First-principles data

| Compound | Space group | Theory | Result |
|---|---|---|---|
| PdSSe | C2/m | r2SCAN | Vzz(Se) 36.0 ×10²¹ V/m²; quadrupole asymmetry parameter for selenium 0.05; Vzz(S) 18.5 ×10²¹ V/m²; quadrupole asymmetry parameter for sulfur 0.21; modulus of the sulfur nuclear quadrupole coupling e²Qq/h 31.0 MHz; highest-frequency S NQR line 15.6 MHz |
| FrLiMnS2 | I-4m2 | r2SCAN+rVV10 | Vzz(Mn) 3.16 ×10²¹ V/m²; quadrupole asymmetry parameter for manganese 0.00; modulus of the manganese nuclear quadrupole coupling e²Qq/h 25.2 MHz; highest-frequency Mn NQR line 7.57 MHz; Vzz(S) 3.46 ×10²¹ V/m²; quadrupole asymmetry parameter for sulfur 0.55 |
| Cs3F9Hg2Sr | P-3m1 | r2SCAN | Vzz(Sr) -0.67 ×10²¹ V/m²; quadrupole asymmetry parameter for strontium 0.00; modulus of the strontium nuclear quadrupole coupling e²Qq/h 4.93 MHz; highest-frequency Sr NQR line 0.821 MHz |
| BiMg3Rh4 | R-3m | r2SCAN | Vzz(Bi) -2.71 ×10²¹ V/m²; quadrupole asymmetry parameter for bismuth 0.00; modulus of the bismuth nuclear quadrupole coupling e²Qq/h 27.7 MHz; highest-frequency Bi NQR line 4.61 MHz |
| Ir2SrZn9 | I4_1/amd | r2SCAN | Vzz(Sr) 0.45 ×10²¹ V/m²; quadrupole asymmetry parameter for strontium 0.00; modulus of the strontium nuclear quadrupole coupling e²Qq/h 3.35 MHz; highest-frequency Sr NQR line 0.558 MHz |
| Ac2AlKO5 | I4/mcm | r2SCAN | Vzz(K) -2.62 ×10²¹ V/m²; quadrupole asymmetry parameter for potassium 0.00; modulus of the potassium nuclear quadrupole coupling e²Qq/h 3.82 MHz; highest-frequency K NQR line 1.91 MHz; Vzz(Al) -2.15 ×10²¹ V/m²; quadrupole asymmetry parameter for aluminum 0.00 |
| NiSe2Zr | P2/m | r2SCAN | Vzz(Ni) 1.83 ×10²¹ V/m²; quadrupole asymmetry parameter for nickel 0.39; modulus of the nickel nuclear quadrupole coupling e²Qq/h 7.17 MHz; highest-frequency Ni NQR line 3.68 MHz |
| Ba6PdAu2 | P21/c | r2SCAN | Vzz(Pd) -3.29 ×10²¹ V/m²; quadrupole asymmetry parameter for palladium 0.60; modulus of the palladium nuclear quadrupole coupling e²Qq/h 52.5 MHz; highest-frequency Pd NQR line 14.8 MHz |
| NaTlCaBr6 | P-31c | r2SCAN+rVV10 | Vzz(Ca) 0.36 ×10²¹ V/m²; quadrupole asymmetry parameter for calcium 0.00; modulus of the calcium nuclear quadrupole coupling e²Qq/h 0.359 MHz; highest-frequency Ca NQR line 0.077 MHz; Vzz(Br) 27.0 ×10²¹ V/m²; quadrupole asymmetry parameter for bromine 0.55 |
| GeO5PbSr | C2/c | r2SCAN | Vzz(Sr) 11.1 ×10²¹ V/m²; quadrupole asymmetry parameter for strontium 0.51; modulus of the strontium nuclear quadrupole coupling e²Qq/h 82.1 MHz; highest-frequency Sr NQR line 13.4 MHz; Vzz(Pb) -35.5 ×10²¹ V/m²; quadrupole asymmetry parameter for lead 0.14 |
| BrCrLi6O5 | I-4m2 | r2SCAN+U | Vzz(Cr) 10.0 ×10²¹ V/m²; quadrupole asymmetry parameter for chromium 0.00; modulus of the chromium nuclear quadrupole coupling e²Qq/h 36.3 MHz; highest-frequency Cr NQR line 18.2 MHz; Vzz(Br) 0.40 ×10²¹ V/m²; quadrupole asymmetry parameter for bromine 0.00 |
| Cu9MgSb2 | R-3m | r2SCAN | Vzz(Mg) 0.85 ×10²¹ V/m²; quadrupole asymmetry parameter for magnesium 0.00; modulus of the magnesium nuclear quadrupole coupling e²Qq/h 4.09 MHz; highest-frequency Mg NQR line 1.23 MHz; Vzz(Sb) 3.63 ×10²¹ V/m²; quadrupole asymmetry parameter for antimony 0.00 |
| AgCa6Pt3 | P2_1/m | r2SCAN | Vzz(Ag) -7.96 ×10²¹ V/m²; quadrupole asymmetry parameter for silver 0.52 |
| Ge2PdPt | Pmn2_1 | r2SCAN | Vzz(Pd) 2.42 ×10²¹ V/m²; quadrupole asymmetry parameter for palladium 0.71; modulus of the palladium nuclear quadrupole coupling e²Qq/h 38.7 MHz; highest-frequency Pd NQR line 10.7 MHz |
| Hf2Co3Zn2 | C2/m | r2SCAN | Vzz(Hf) 9.85 ×10²¹ V/m²; quadrupole asymmetry parameter for hafnium 0.17; modulus of the hafnium nuclear quadrupole coupling e²Qq/h 802 MHz; highest-frequency Hf NQR line 171 MHz; Vzz(Zn) 1.66 ×10²¹ V/m²; quadrupole asymmetry parameter for zinc 0.36 |
| AlPSe4 | P-42c | r2SCAN+rVV10 | Vzz(Se) 44.7 ×10²¹ V/m²; quadrupole asymmetry parameter for selenium 0.48 |
| C7H5Cl2NS | P2_1/c | r2SCAN+rVV10 | Vzz(N) -6.41 ×10²¹ V/m²; quadrupole asymmetry parameter for nitrogen 0.44; modulus of the nitrogen nuclear quadrupole coupling e²Qq/h 3.17 MHz; highest-frequency N NQR line 2.73 MHz; Vzz(S) -18.6 ×10²¹ V/m²; quadrupole asymmetry parameter for sulfur 0.70 |
| S4Sc4Se | C2/m | r2SCAN | Vzz(Se) 1.72 ×10²¹ V/m²; quadrupole asymmetry parameter for selenium 0.42 |
| C17H12MnNO4 | P-1 | r2SCAN+rVV10 | Vzz(N) -4.75 ×10²¹ V/m²; quadrupole asymmetry parameter for nitrogen 0.26; modulus of the nitrogen nuclear quadrupole coupling e²Qq/h 2.35 MHz; highest-frequency N NQR line 1.91 MHz; Vzz(Mn) 4.53 ×10²¹ V/m²; quadrupole asymmetry parameter for manganese 0.66 |
| Al2CePt3 | P6/mmm | r2SCAN | Vzz(Al) -2.54 ×10²¹ V/m²; quadrupole asymmetry parameter for aluminum 0.02; modulus of the aluminum nuclear quadrupole coupling e²Qq/h 9.01 MHz; highest-frequency Al NQR line 2.70 MHz |
| AuCa2Pt2 | Immm | r2SCAN | Vzz(Ca) -2.41 ×10²¹ V/m²; quadrupole asymmetry parameter for calcium 0.69; modulus of the calcium nuclear quadrupole coupling e²Qq/h 2.37 MHz; highest-frequency Ca NQR line 0.483 MHz |
| Ag3Zn | P63/mmc | r2SCAN | Vzz(Ag) -1.55 ×10²¹ V/m²; quadrupole asymmetry parameter for silver 0.95; Vzz(Zn) -0.66 ×10²¹ V/m²; quadrupole asymmetry parameter for zinc 0.00; modulus of the zinc nuclear quadrupole coupling e²Qq/h 1.96 MHz; highest-frequency Zn NQR line 0.587 MHz |
| YSc3Hf | P-1 | r2SCAN | Vzz(Y) -5.71 ×10²¹ V/m²; quadrupole asymmetry parameter for yttrium 0.92; Vzz(Hf) 7.81 ×10²¹ V/m²; quadrupole asymmetry parameter for hafnium 0.73; modulus of the hafnium nuclear quadrupole coupling e²Qq/h 636 MHz; highest-frequency Hf NQR line 129 MHz |
| CaSb4Y3 | P2/c | r2SCAN+rVV10 | Vzz(Ca) 0.02 ×10²¹ V/m² |